rev-vdW-DF2 predicts that Me-amd adsorbed on Ru(10-15) precovered with 11.8 O per nm² (1.35 nm² cell, Me-amd: N,N'-dimethylacetamidinate) (remark: the search may have missed a lower arrangement of the layer) has a minimum bond length from adsorbed-species nitrogen to surface ruthenium of 2.05 angstrom, a maximum C–N bond distance in the adsorbate of 1.46 angstrom and an intramolecular C–C bond length of the adsorbed species of 1.51 angstrom.